DFT results

PET-OMat-S (machine-learned potential) run on MnCo2Pd in P4mm (remark: without LO-TO splitting) finished: highest Γ-point phonon frequency = 252 cm-1
DFT (r2SCAN) run on Sc₂Ni₂Si in #71 finished: ρ(300 K) = 30.1 μΩ cm
GAM run on K₃BrCl₂F₆ in #12 finished: mean electronic dielectric constant ε∞ = 2.105, n∞ (orientational average) = 1.451
PET-OMat-S (machine-learned potential) run on FeSn2 in P4/mmm finished: maximum phonon frequency at Γ (simulation cell) = 184.4 cm-1